| Compound | Space group | Method | Remark | Highest zone-center phonon [cm-1] |
|---|---|---|---|---|
| TiNb6In | Pm-3 | SOGGA11 | without LO-TO splitting | 209 |